Simulation summary

| crystal | symmetry | case | functional | remark | result |
|---|---|---|---|---|---|
| β-Si3N4 | P63/m | S on N's site, on the N site with 3 Si neighbours at a mean 1.74 Å, net spin 1 μB at charge -2 and 0 μB at charge -3, in a metastable form at charge -3 | DD-r2SCAN | it has rearranged away from the named sites; one charge is never the lowest (negative U) | ΔQ (-2/-3) 2.46 amu^½ Å; max. atomic displacement, -2/-3 0.26 Å |
| monoclinic HfO2 | P21/c | Zr on Hf's site next to interstitial H, net spin 1 μB at charge 0 and 0 μB at charge -1, in a metastable form at charge 0 | HSE06 | one charge is never the lowest (negative U) | ΔQ (0/-1) 3.16 amu^½ Å; max. atomic displacement, 0/-1 0.56 Å |